Calculated properties

GLLB-SC gives zinc-blende ZnS ((001)-plane biaxial strain: -2%) a theoretical Eg of 3.77 eV. When unstrained ZnS (β, F-43m) is measured, the band gap is 3.6 eV (0 K).
DFT (r2SCAN) gives tetragonal ordered Hf0.5Ti0.5C [I41/amd] a formation energy per atom of -1.04 eV/atom.